| Compound | Space group | Case | Theory | avg. NN distance r_NN [Å] | Slab thickness between the outermost nuclei [Å] | Minimum interatomic distance [Å] |
|---|---|---|---|---|---|---|
| orthorhombic ordered Ga0.2Al0.8As | Imm2 | (010) surface, 10.1 Å thick film | PBEsol | 2.446 | 8.486 | 2.425 |